Computed values

crystal & symmetry & case & functional & remark & result \\
\hline
hcp Fe & P63/mmc & Ir substituting for Fe, 1 in 36 & optPBE-vdW & doubtful: the cells may be in different spin or electronic states, so their differences needn't come from the stated change & net spin moment of the cell 0.021 μB \\
Ba3PAs & Cmmm & Ge substituting for As (4-fold site), 1 in 6 & r²SCAN+D3(BJ)-ATM & - & net spin moment of the cell 1 μB; largest spin moment on one atom 0.531 μB \\
wolframite-type MgMoO4 & - & Re substituting for Mg, 1 out of 4 & r2SCAN meta-GGA & - & net spin moment of the cell 1 μB; largest spin moment on one atom 2.037 μB \\
Heusler Co2FeSi & - & Ru substituting for Co, 1 out of 16 & DFT-LDA & doubtful & net spin moment of the cell 38.08 μB \\
Ba2OsInO6 & Fm-3m & Rb substituting for Ba, 1 out of 6 & GAM & not the ground state & net spin moment of the cell 7.999 μB; largest spin moment on one atom 1.835 μB \\
BaMgSiS4 & P2_1/m & Al substituting for Mg, 1 out of 4 & PBEsol+D3(BJ) & - & net spin moment of the cell 1 μB; largest spin moment on one atom 0.220 μB \\
K3MoO3F3 & R3 & Ta substituting for Mo, Ta doping level: 25% & r2SCAN meta-GGA & - & net spin moment of the cell 1 μB; largest spin moment on one atom 0.333 μB \\
Cs2NbSeCl5 & I4mm & Br substituting for Se, 1 out of 4 & r²SCAN+D3(BJ)-ATM & - & net spin moment of the cell 1 μB; largest spin moment on one atom 0.717 μB \\
SrV2O5 & P21/m & neutral O vacancy (next to 1 V), 32-atom cell & DFT (PBEsol) & doubtful: it relaxed to a cell whose proportions differ from the given one's by over 8% & net spin moment of the cell 1.996 μB; largest spin moment on one atom 2.157 μB \\
post-perovskite MgGeO3 & Cmcm & Mn substituting for Ge, 1 in 6 & optPBE-vdW & - & net spin moment of the cell 3 μB; largest spin moment on one atom 2.703 μB \\
R-phase BiFeO3 & - & P substituting for Fe, 1 out of 6 & vdW-DF-C09 & doubtful: the moment doesn't fit the electron count, so bands are partly filled on this k-mesh & net spin moment of the cell 3.437 μB; largest spin moment on one atom 3.721 μB \\
MgTe & F-43m & Au substituting for Mg, 1 in 27 & DFT (PBEsol) & - & net spin moment of the cell 0.982 μB; largest spin moment on one atom 0.168 μB \\
In7AlP2Sb6 & Pm & Ti substituting for In (site 3 of 7), 1 out of 14 & r²SCAN+D3(BJ) & - & net spin moment of the cell 0.992 μB; largest spin moment on one atom 0.861 μB \\
ordered Ga0.4Al0.6N & R3m & Zn substituting for Al (site 1 of 3), 1 out of 21 & vdW-DF-C09 & doubtful: the moment doesn't fit the electron count, so bands are partly filled on this k-mesh & net spin moment of the cell 0.542 μB; largest spin moment on one atom 0.094 μB \\
YCrPt6 & P4/mmm & neutral Pt vacancy (next to 4 Cr and 8 Pt), 32-atom supercell & r2SCAN meta-GGA & doubtful & net spin moment of the cell 11.21 μB \\
UAsS & I4/mmm & neutral S vacancy, 30-atom cell & DFT (PBEsol) & doubtful & net spin moment of the cell 21.98 μB \\
Al2O3 & Pm & Hg substituting for Al (site 6 of 6), 1 out of 12 & TASK & - & net spin moment of the cell 0.995 μB; largest spin moment on one atom 0.230 μB \\
orthorhombic ZnSiN2 & Pna21 & Sb substituting for Zn, 1 in 8 & r²SCAN+D4 & - & net spin moment of the cell 1 μB; largest spin moment on one atom 0.185 μB \\
ordered AlAs0.75Sb0.25 & I2_12_12_1 & Sn substituting for Sb, 1 out of 4 & HSE06 hybrid DFT & doubtful & net spin moment of the cell 1 μB \\
Mn2Fe3Ni3 & P4mm & neutral Mn vacancy (next to 4 Fe and 8 Ni), 32-atom cell & DFT (PBEsol) & doubtful: a reported test of magnetic order or of stability may not show what is said of it & net spin moment of the cell 2.598 μB; largest spin moment on one atom 2.764 μB \\
Mg2Cd2S3Te & R3m & As substituting for Te, 1 out of 4 & r2SCAN meta-GGA & doubtful: the moment doesn't fit the electron count, so bands are partly filled on this k-mesh & net spin moment of the cell 0.778 μB; largest spin moment on one atom 0.297 μB \\
NiV2O6 & Amm2 & N substituting for O (2-fold site), N doping level: 16.7% & r²SCANh & - & net spin moment of the cell 3 μB; largest spin moment on one atom 1.762 μB \\
NaLa2NbO6 & R3 & neutral Na on the La site (site 1 of 2), 30-atom supercell & DFT (PBEsol) & - & net spin moment of the cell 1.996 μB; largest spin moment on one atom 0.543 μB \\
CsCrTe2 & R3m & neutral Te on the Cr site, 28-atom supercell & r²SCAN+rVV10 & - & net spin moment of the cell 19 μB; largest spin moment on one atom 3.405 μB \\